Calculated properties

Calculations on Ta2Mn3Al in P4/mmm (-2.4% biaxial strain in the (110) plane) with optB86b-vdW yield a magnetic moment per atom of 0.26 μ_B/atom.

With WC, we obtain for orthorhombic O9Pb3RuTiZr in Amm2 (biaxial ε_∥ = +1.2%, (100) plane) a magnetic moment per atom of 0.12 μ_B/atom.